Simulation summary

YHgTlPb [Pmmm] | PBEsol | fraction of the positive thermal expansion canceled by negative-Grüneisen modes at room temperature (PBEsol): 0.0 %
hafnium niobium hydride Hf₃Nb₃H [Pmm2] | isotropic Eliashberg theory in PBEsol | superconducting Tc within the isotropic approximation to Eliashberg theory: 10.5 K
thallium gold thorium telluride Tl₂Au₂ThTe₄ [C2/m] | r2SCAN+rVV10 | density: 9.40 g/cc | ΔE vs. competing phases: 15 meV/atom | cohesive energy of the solid: 3.81 eV/atom
potassium copper arsenide K₃Cu₃As₂ [R3̄m] | r2SCAN | formation energy from the elements: -0.39 eV/atom
BiLaO₂Te [P4/nmm] | r2SCAN+rVV10 | min. optical phonon freq. (Γ point): 14 cm⁻¹ | highest phonon frequency at Γ with the non-analytical term correction: 541 cm⁻¹ | average frequency ω_avg of the polar lattice vibrations: 15 cm⁻¹
strontium iridium hydride SrIrH₇ [P2₁2₁2] | HSE06 | theoretical electronic band gap: 4.16 eV
La₂CBr [R3̄m] | r2SCAN, from the Fermi surface | direction-averaged plasma frequency: 3.24 eV
potassium niobium oxide KNbO₂ [P6̄m2] | r2SCAN with spin-orbit coupling | valence-band-edge spin splitting calculated with r²SCAN: 0.000 meV | r2SCAN Rashba coefficient αR at the valence band maximum: 0.00 eV Å | CB-edge spin splitting Δc from r2SCAN: 3 meV | valence-band-edge valley splitting calculated with r²SCAN: 0.000 meV